Computed values

SevenNet-l3i5 (machine-learned potential) predicts that GaAl<sub>5</sub>As<sub>6</sub> [Pm, #6] has an average volume per atom of 23.7 Å^3/atom.